Calculated properties

* orthorhombic NiCN2 (nickel cyanamide) [Cmcm, #63], neutral C on the N site, 32-atom host supercell: hybrid DFT (HSE06) (remark: doubtful) total spin moment per cell 1 μ_B
* Ti2MoAl5 [P4/mmm]: HISS average DOS within approximately ±0.4 eV of the Fermi level 0.312 states/eV per atom
* tetragonal Ir4Ru [I4/m, #87]: DFT (r2SCAN) average DOS within approximately ±0.2 eV of the Fermi level 0.849 states/eV per atom
* BaPtGa [P213], (001) surface, 6.8 Å film: AM05 average DOS within approximately ±0.2 eV of the Fermi level 0.392 states/eV per atom
* Hf6CoPd2 [Amm2], (010) surface, 6.9 Å film: r2SCAN+rVV10 work function φ 4.13 eV
* tetragonal Cr3V5(1 1 0) surface [P4/mmm, #123], 8.2 Å thin film: DFT (PBEsol) surface energy γ 3.01 J/m²
* Cs2SeTeS [Cc]: hybrid DFT (HSE06) ρ 3.949 g/cm³, average distance from each atom to its closest neighbor 2.847 Å, a-axis lattice constant 8.351 Å, cell length b 11.97 Å, lattice parameter c 8.515 Å, lattice parameter β (conventional cell) 94.45 deg
* La2YSb2 [P4/mbm], neutral Sb vacancy, 30-atom cell, from the pure elements: DFT (PBEsol) E_f 3.70 eV
* tetragonal AlPt2Mg(1 0 0) surface [I4/mmm, #139], 10.2 Å thin film: DFT (LDA) average DOS within approximately ±0.2 eV of the Fermi level 0.423 states/eV per atom
* Zn4SSe3 [Amm2], Cd substituting for Zn (next to 4 Se), 1 in 16: B3LYP calculated widest gap in the density of states around E_F 2.627 eV, calculated HOMO-LUMO gap 2.627 eV
* rhombohedral Cu2Ir3(10-11) surface [R-3m, #166], 9.2 Å thin film: r2SCAN+SOC average DOS within approximately ±0.2 eV of the Fermi level 0.992 states/eV per atom
* rhombohedral Ga8Pt6Si(10-11) surface [R-3, #148], 11.7 Å thin film: DFT (r2SCAN) average DOS within approximately ±0.2 eV of the Fermi level 0.281 states/eV per atom
* RbK3Cu2As2 [Pm], Zn substituting for Cu, 1 in 8: hybrid DFT (HSE06) (remark: doubtful: it includes the strain energy of another functional's geometry) substitution energy E_sub 0.90 eV
* Heusler AlCo2Nb, neutral Co on the Nb site, 32-atom cell, chemical potentials of the pure elements: PET-OMat-S (machine-learned potential) E_f 1.25 eV
* monoclinic BeGePAs [Cc, #9], neutral Ge on the As site, 40-atom host supercell: DFT (r2SCAN) average outward breathing displacement of the defect's nearest neighbours 0.006 Å, max. displacement of host atoms 0.070 Å
* monoclinic Cu8Pt2Rh [C2/m, #12], neutral Cu-site vacancy (site 1 of 4), 33-atom host supercell: DFT (r2SCAN) average outward breathing displacement of the defect's nearest neighbours -0.023 Å, max. displacement of host atoms 0.063 Å
* tetragonal ordered W0.75Mo0.25 [P4/mmm, #123], neutral C in an interstitial position, 32-atom host supercell: r2SCAN+D3(BJ)-ATM average DOS within approximately ±0.4 eV of the Fermi level 0.507 states/eV per atom
* cubic RhZrAs(1 1 0) surface [F-43m, #216], 10.7 Å thin film: WC (remark: doubtful: the gap is so narrow that the bands may be crossed or inverted) calculated electronic band gap 0.04 eV
* Ba2Pt2Al3 [C2/m]: PET-MAD-S 1.6 (machine-learned potential) Hill shear modulus 31.47 GPa, polycrystalline Young's modulus (Hill) 80.84 GPa, highest zone-center phonon frequency of the computed cell 339.6 1/cm, Poisson's ratio (Hill) 0.284, longitudinal sound speed in the polycrystalline material 3.781 km/s, shear sound speed (polycrystalline) 2.076 km/s
* Fr4HfTe4 [I-42m]: MS0 conduction-band effective mass 1.03 mₑ
* tetragonal CuKH2 [I-42d, #122]: DFT (PBEsol) conduction-band effective mass 0.40 mₑ
* GaAl4P2As3 [Cm], Ge substituting for Al (site 3 of 4), 1 in 12: DFT (r2SCAN) calculated widest gap in the density of states around E_F 1.488 eV, calculated HOMO-LUMO gap 0.000 eV
* orthorhombic Al2Ga3InN6 [Pmm2, #25], C dopant on a N site (site 2 of 4), substituted fraction x = 1/12: r2SCAN+rVV10 (remark: doubtful: the moment doesn't fit the electron count, so bands are partly filled on this k-mesh) total spin moment per cell 0.871 μ_B, largest local spin magnetic moment μ_spin 0.219 μ_B
* triclinic Sn5GeSi6N16 [P1, #1]: DFT (r2SCAN) highest zone-center phonon frequency of the computed cell 997.7 1/cm, energy relative to the composition-weighted average of Ge3Si3N8 and Sn3Si3N8 in their Cc forms -11.16 meV per atom
* chalcopyrite copper aluminum sulfide [I-42d, #122], Hg dopant on a Cu site, 6.25% Hg substitution: DD-RSH-CAM calculated widest gap in the density of states around E_F 2.305 eV, calculated HOMO-LUMO gap 0.944 eV, total spin moment per cell 1 μ_B, largest local spin magnetic moment μ_spin 0.257 μ_B [measured: undoped CuAlS2 (chalcopyrite, I-42d): band gap 3.49 eV]
* orthorhombic IrRu5Ti6(0 0 1) surface [Immm, #71], 6.5 Å thin film: hybrid DFT (HSE06) average DOS within approximately ±0.2 eV of the Fermi level 0.529 states/eV per atom
* Tb2O2Te [I4/mmm], (101) surface, 7.4 Å film: SevenNet-l3i5 (machine-learned potential) surface energy γ 0.79 J/m²
* orthorhombic GaAu [Pnma, #62], Zn dopant on a Ga site, substituted fraction x = 1/16: DFT (PBEsol) average DOS within approximately ±0.4 eV of the Fermi level 0.255 states/eV per atom
* tetragonal AgLaOSe(1 0 0) surface [P4/nmm, #129], 4.1 Å thin film: DFT (LDA) (remark: doubtful: it includes the strain energy of another functional's geometry) surface energy γ 0.83 J/m²
* hexagonal Ti3Al (trititanium aluminide) [P63/mmc, #194], Pb dopant on a Ti site, substituted fraction x = 1/18: DFT (r2SCAN) a-axis lattice constant 5.817 Å, lattice parameter c 4.655 Å, ⟨d_NN⟩ (dopant site, 12-fold coordination) 2.939 Å, per-atom volume change ΔV/V_0 1.873 %
* cubic IrRuMnNb(1 1 0) surface [F-43m, #216], 6.5 Å thin film: hybrid DFT (HSE06) total magnetic moment per atom 0.99 Bohr magnetons per atom
* rhombohedral BaMnO3 (barium manganese trioxide) [R3m, #160], neutral O-site vacancy (site 1 of 3), 30-atom host supercell: DFT (PBEsol) total spin moment per cell 6 μ_B, largest local spin magnetic moment μ_spin 2.811 μ_B